Calculated properties

According to r²SCAN, cubic Ta2ReIr3Zn2 [Pn-3m, #224] (spin-restricted) has a formation enthalpy of -0.5 eV atom⁻¹.
According to optB86b-vdW, rhombohedral Bi4Po3 [R-3m, #166] has a formation enthalpy of -0.1 eV atom⁻¹.
According to r²SCAN, trigonal Sc2O2Te [P-3m1, #164] has a formation enthalpy of -2.9 eV atom⁻¹.
According to r²SCAN, tetragonal HoCuAsO [P4/nmm, #129] has a formation enthalpy of -1.9 eV atom⁻¹.
Experimentally, MnO (cubic, Fm-3m) has a formation enthalpy of -385 kJ/mol (298 K). At the r²SCAN level, MnO [I-4m2] shows a formation enthalpy of -1.9 eV atom⁻¹.
According to r²SCAN, cubic TaO (tantalum monoxide) [Pm-3m, #221] has a formation enthalpy of -2.2 eV atom⁻¹.
At the r²SCAN level, orthorhombic HfSnTe3 [Fddd, #70] shows a formation enthalpy of -0.7 eV atom⁻¹.
According to r²SCAN, hexagonal MgTiTaN3 [P-6m2, #187] has a formation enthalpy of -1.5 eV atom⁻¹.